Simulation summary

DFT (r2SCAN) gives monoclinic VKP2S7 [#5] a formation energy from the elements of -0.8 eV/atom.

DFT (r2SCAN) predicts that monoclinic HgRbF4 [#15] has a formation energy from the elements of -1.9 eV/atom.

DFT (r2SCAN) predicts that Sc2CrAlC [P4/mmm] has a formation energy from the elements of -0.5 eV/atom.

DFT (r2SCAN) gives cubic ZnMgYLa [#216] a formation energy from the elements of -0.2 eV/atom.

DFT (r2SCAN) predicts that tetragonal ZnPt2Ti2 [#127] has a formation energy from the elements of -0.8 eV/atom.

r²SCAN+U predicts that cubic Fe2La2O7 [#227] has a formation energy from the elements of -2.5 eV/atom.

DFT (r2SCAN) predicts that tetragonal AlAg3Sr2Ge4 [#115] has a formation energy from the elements of -0.3 eV/atom.

DFT (r2SCAN) predicts that GdYB8 [Cmmm] has a formation energy from the elements of -0.7 eV/atom.

r²SCAN+U gives Sr2TiNbO6 [P4/mmm] a formation energy from the elements of -3.3 eV/atom.

r²SCAN+U gives triclinic MgCoO5P [#2] a formation energy from the elements of -2.3 eV/atom.

DFT (r2SCAN) predicts that rhombohedral In3Y4 [#148] has a formation energy from the elements of -0.5 eV/atom.

r²SCAN+rVV10 gives NaAgSnSe3 [P21/m] a formation energy from the elements of -0.6 eV/atom.

DFT (r2SCAN) gives rhombohedral Ba2TiO6Te [#146] a formation energy from the elements of -2.7 eV/atom.

DFT (r2SCAN) predicts that monoclinic AlCa3Si3 [#12] has a formation energy from the elements of -0.5 eV/atom.

DFT (r2SCAN) predicts that Ta3NbPt [P21/m] has a formation energy from the elements of -0.3 eV/atom.

DFT (r2SCAN) gives monoclinic RbAgS2O8 [#12] a formation energy from the elements of -1.3 eV/atom.

DFT (r2SCAN) predicts that hexagonal Ga2CaSrSi2 [#194] has a formation energy from the elements of -0.5 eV/atom.

DFT (r2SCAN) predicts that Y3MnCo3 [C2/m] has a formation energy from the elements of -0.1 eV/atom.

DFT (r2SCAN) gives Zn3Ga [Pm-3m] a formation energy from the elements of 0.1 eV/atom.

DFT (r2SCAN) predicts that tetragonal MnCuIO6 [#102] has a formation energy from the elements of -0.9 eV/atom.

DFT (r2SCAN) predicts that rhombohedral Sn4Ti6Y [#166] has a formation energy from the elements of -0.5 eV/atom.

DFT (r2SCAN) gives trigonal Rh3Mn2Ge [#164] a formation energy from the elements of -0.6 eV/atom.

DFT (r2SCAN) predicts that tetragonal ZrCs3OF5 [#107] has a formation energy from the elements of -3.3 eV/atom.

r²SCAN+U gives Ca2FePtO6 [P21/c] a formation energy from the elements of -2.0 eV/atom.

DFT (r2SCAN) predicts that cubic InAg4Sr [#216] has a formation energy from the elements of -0.2 eV/atom.

r²SCAN+rVV10 predicts that NaZrBr4 [P2/m] has a formation energy from the elements of -1.6 eV/atom.

DFT (r2SCAN) predicts that tetragonal CuZr8 [#139] has a formation energy from the elements of 0.1 eV/atom.

DFT (r2SCAN) predicts that orthorhombic Al2Ga3Ti3 [#47] has a formation energy from the elements of -0.5 eV/atom.

In experiments on Fe3Si (Fm-3m), the formation enthalpy is -93.8 kJ/mol (298 K). DFT (r2SCAN) gives cubic Fe3Si [#221] a formation energy from the elements of -0.2 eV/atom.

DFT (r2SCAN) predicts that tetragonal Sn2Ni2Th [#129] has a formation energy from the elements of -0.5 eV/atom.

DFT (r2SCAN) gives Mg2Pt3In [Cmmm] a formation energy from the elements of -0.8 eV/atom.

DFT (r2SCAN) gives cubic PdCs2H6 [#225] a formation energy from the elements of -0.3 eV/atom.